First-principles data

r2SCAN + SOC gives RbLiLa2S4 (Cmcm) a valence spin splitting of 0.00 meV, a valence spin splitting coefficient α of 0.00 eV Å, a conduction spin splitting of 0.00 meV and a conduction spin splitting coefficient α of 0.00 eV Å.

r2SCAN shifted to the HSE06 gap predicts that Ac4O7Pd (C2/m, no. 12) has a computed onset above band gap of 0.36 eV, an onset of direct absorption at 10 per μm of 3.56 eV, a direct absorption at 589 nm of 0.00 per μm and an efficiency of an ideal solar cell 0.5 μm thick by direct absorption of 9.4 %.

r2SCAN meta-GGA predicts that Al3Y2Zn (Fmmm, no. 69) has a mean Bader charge (Y) of 1.49 e, a mean Bader charge (Zn) of -1.42 e and a mean Bader charge (Al) of -0.52 e.

r2SCAN meta-GGA gives CeK3O9Pu2 (Cm, no. 8) an electron mass (at 11° from [101]) of 11 m_e, an electron mass (at 24° from c) of 14 m_e and an electron mass (along b) of 28 m_e.

r2SCAN meta-GGA predicts that Mg2Rh3Zn (Cmmm, no. 65) has a colour CIELAB (L*) of 76, a colour CIELAB (a*) of 2, a colour CIELAB (b*) of 0.00 and a colour CIELAB (C*) of 2.

r2SCAN shifted to the HSE06 gap gives K2RuBr2F4 (C2/m) a refractive index at 589 nm (along b) of 1.64, a refractive index at 589 nm (at 22° from a) of 1.72 and a refractive index at 589 nm (at 58° from c) of 2.55.

r2SCAN meta-GGA predicts that TlAlV2O8 (C2/m) has an electrons per atom (filled shells, Tl 6s) of 0.7, a band centre from the valence band top (filled shells, Tl 6s) of -5.52 eV, an electrons per atom (filled shells, Tl 6p) of 0.6, a band centre from the valence band top (filled shells, Tl 6p) of -3.36 eV, an electrons per atom (filled shells, Al 3p) of 0.6 and a band centre from the valence band top (filled shells, Al 3p) of -4.03 eV.

r2SCAN meta-GGA predicts that NpPuS3 (Pnma, no. 62) has a plasma frequency of 0.29 eV, a rms Fermi velocity of 1.51 ×10⁵ m/s, a lowest plasma frequency of 0.17 eV, a highest plasma frequency of 0.42 eV, a resistivity times mean free path along best axis of 589 ×10⁻¹⁶ Ω m² and a spin polarisation of current of 100 %.

r2SCAN+U gives Bi4CoFe3O12 (P1) a mean electron effective mass of 13.00 m_e.

r2SCAN+U predicts that Br5CsLiPu (C2/c, no. 15) has an energy above hull of 40 meV/atom and a density of 4.16 g/cm³.

r2SCAN meta-GGA predicts that O3RuSr (Cm, no. 8) has a formation energy of -2.00 eV/atom.

HSE06 hybrid DFT gives H6K5Rb (C2/m, no. 12) a computed band gap of 4.36 eV.

r2SCAN meta-GGA gives B2Cu2Rh5Si (P4/mbm, no. 127) a nearest neighbours (Rh–B) of 2.13 Å, a nearest neighbours (Rh–Si) of 2.46 Å and a nearest neighbours (Cu–B) of 2.54 Å.

r2SCAN+rVV10 predicts that Po6Tl2U3 (C2/m, no. 12) has an electrons per atom (filled shells, U 6d) of 2.2, a band centre from the Fermi level (filled shells, U 6d) of -2.88 eV, an electrons per atom (filled shells, U 5f) of 3.0, a band centre from the Fermi level (filled shells, U 5f) of -0.66 eV, an electrons per atom (filled shells, Tl 6s) of 1.9 and a band centre from the Fermi level (filled shells, Tl 6s) of -5.42 eV.

r2SCAN meta-GGA predicts that Ga2Mg3Pt3 (P63/mcm, no. 193) has a field gradient Vzz (Mg) of -1.09 ×10²¹ V/m², a field gradient's asymmetry (Mg) of 0.43, a quadrupole coupling size (Mg) of 5.25 MHz and a highest NQR line (Mg) of 1.52 MHz.

r2SCAN meta-GGA gives CaCu5-type Cu5Y (P6/mmm, no. 191) a states at the Fermi level of 0.47 per eV per atom.